LiIr2Si (Fm-3m) was studied in rMS-RPBEl, where its electronic DOS in a window of about ±0.4 eV centered on the Fermi energy equals 0.321 states/eV per atom.